DFT results

[r2SCAN] AgGaOS (P21/c): magnetization M = 0.0 μB/atom
[r2SCAN+rVV10] BaSbSe2F (Pmn21): magnetization M = 0.0 μB/atom